PBEsol gives BaSrAlTaO6 (space group F-43m) (remark: doubtful: the cell and its end members may not have kept one structure) an energy of mixing from Sr2AlTaO6 and Ba2AlTaO6 in the Fm-3m structure of 8.134 meV/atom.
r2SCAN predicts that LiLaScCd (space group F4̄3m) (remark: without LO-TO splitting) has a top optical phonon of 278 cm⁻¹.
PBEsol gives W₂AlC (space group P6₃/mmc) (remark: without LO-TO splitting) a top optical phonon of 702 cm⁻¹.
LDA predicts that Ti₂ZrVGe₂ (space group P4̄m2) has a density of states within about 0.4 eV of the Fermi level of 0.833 states/eV per atom.
r2SCAN predicts that ZrNb₂Pt (space group P4₂/mmc) has a density of 10.80 g/cm³, a mean distance to the nearest neighbour of 2.690 Å, a lattice constant a of 5.243 Å, a lattice constant c of 5.281 Å and a mean distance from the Zr site to its 14 nearest neighbours of 3.056 Å.
HLE16 predicts that BaGaTaO5 (space group C2/c) has a mean electronic relative permittivity of 3.891 and a long-wavelength refractive index (mean over directions) of 1.972.
SG4 gives TiGeO₄ (space group I4̄m2) (remark: without LO-TO splitting) a top optical phonon of 741 cm⁻¹.
r2SCAN gives MgHg₃S₂Te₂ (space group Amm2) a density of 6.571 g/cm³, a mean distance to the nearest neighbour of 2.615 Å, a lattice constant a of 4.421 Å, a lattice constant b of 8.800 Å, a lattice constant c of 12.28 Å and a mean distance from the Mg site to its 4 nearest neighbours of 2.642 Å.
WC predicts that La₆SnSiC₂ (space group Fm3̄m) has a calculated band gap of 0.00 eV.
LDA gives MgCrCl₆ (space group R3̄) a density of states within about 0.2 eV of the Fermi level of 0.543 states/eV per atom, a spin polarisation near the Fermi level of 99.97 % and a largest spin moment on one atom of 2.089 μB.
PET-OMat-S (machine-learned potential) gives HfMoSn₂S₈ (space group C2/m) (+1.5% biaxial strain in the (010) plane) an energy relative to the unstrained cell of 2.730 meV/atom and a mean in-plane stress, positive in tension of 1.179 GPa.
PBEsol gives La₂AgAuIn₂Ga₄ (space group C2) (+1.6% biaxial strain in the (001) plane) (remark: without LO-TO splitting) a top optical phonon of 223 cm⁻¹.